Computed values

Within DFT-r2SCAN, Li4MgZn2S5 (P-4m2) is found to have a volume of 17.9 Å³/atom. Within DFT-r2SCAN, the Sr5Sn2P6(010) surface (Pbam) is found to have a surface energy of 0.70 J/m2. Within DFT-HSE06, LiMg3Ga3Te8 (P-4) is found to have a theoretical least direct gap of 2.38 eV and a theoretical band gap with spin-orbit coupling of 2.08 eV. Within DFT-r2SCAN, the Gd2ScGaO6(010) surface (P21/c) (against: GaN) is found to have a semilocal ionisation energy of 6.69 eV and a semilocal electron affinity of 1.82 eV. Within a fit to the RPA's screening (on r²SCAN's bands), Y3BiO6 (P-1) is found to have an inverse range of the screening of 1.35 Å⁻¹. the Pt2NiAl(101) surface (P4/mmm) was studied in DFT-r2SCAN, where its surface energy equals 2.04 J/m2. Within DFT-r2SCAN, LaZn3As3 (R-3) is found to have a density of 5.85 g/cm³, an energy above competing phases of -40 meV/atom and a cohesive energy of 3.14 eV/atom. The (11-2) surface of LiBi4S7 (C2/m) was studied in r²SCAN+rVV10, where its ionization potential equals 5.51 eV. The (0001) surface of CoNi2 (P-3m1) was studied in DFT-r2SCAN, where its work function equals 4.77 eV. Na3Ba4CuTe4F4 (P-42m) was studied in r²SCAN+rVV10, where its shear modulus equals 20 GPa and its Young's modulus equals 50 GPa. Within r²SCAN+U, orthorhombic Fe2W3O12 is found to have a shear modulus of 30 GPa and a Young's modulus of 71 GPa. CoVO4 (Cmcm) (element: O) was studied in r²SCAN+U, where its energy of a vacancy of O in a face equals 0.29 eV.